First-principles data

rev-vdW-DF2 run on H2Ca2O3 in P-3m1, +1.6% strain along [11-20], no Poisson relaxation finished: conduction-band effective mass = 0.52 m0
DFT (r2SCAN) run on orthorhombic perovskite BiInO3 in Pna2_1, +1.6% strain along [010], no Poisson relaxation finished: average nearest-neighbor distance = 2.167 angstrom, shortest bond length from O to its first coordination sphere = 2.145 angstrom, maximum first-shell bond length around oxygen = 2.524 angstrom
DFT (PBEsol) run on Ta3W3Mo2 in Immm, uniaxially strained by -2.4% along [001] finished: average DOS within approximately ±0.2 eV of the Fermi level = 0.470 states/eV per atom, E(ε) − E(0) = 8.922 meV atom⁻¹, uniaxial stress (+ tensile, − compressive) = -7.340 GPa
hybrid DFT (HSE06) run on SrMg2Sb2O8 in R-3, (0001) plane strained biaxially by +0.75% finished: conduction-band effective mass = 0.39 m0
mBJ run on A-type Y2O3 finished: calculated min. direct gap = 6.164 eV; vs experimental value: Y2O3 (cubic, Ia-3): band gap = 5.6 eV
DFT (r2SCAN) run on BaMgAg2Al in F222, F222-ordered finished: average DOS within approximately ±0.4 eV of the Fermi level = 0.542 states/eV per atom, ΔE relative to the I-4m2 configuration = -0.327 meV atom⁻¹
DFT (r2SCAN) run on K9NTe3 in Pm-3m finished: isotropic shear modulus μ (Hill approximation) = 8.50 GPa, polycrystalline Young's modulus (Hill) = 21.80 GPa, elastic stiffness c11 = 27.71 GPa, elastic stiffness c12 = 11.14 GPa, elastic stiffness c44 = 8.65 GPa
DFT (PBEsol) run on Sc2SSe2 in C2/m finished: formation energy from the elements = -1.80 eV per atom
DFT (PBEsol) run on PbMg5Se4Te2 in P3m1 finished: conduction-band effective mass = 0.85 m0
DFT (PBEsol) run on NiIn4 in Im-3m finished: calculated E_gap = 0.00 eV
hybrid DFT (HSE06) run on AgCo5Al6 in Cmmm (remark: doubtful) finished: formation energy from the elements = -0.43 eV per atom
DFT (r2SCAN) run on Si2CGe in Cmm2, uniaxially strained by +2% along [001] finished: average DOS within approximately ±0.4 eV of the Fermi level = 0.045 states/eV per atom, E(ε) − E(0) = 3.370 meV atom⁻¹, uniaxial stress (+ tensile, − compressive) = 3.674 GPa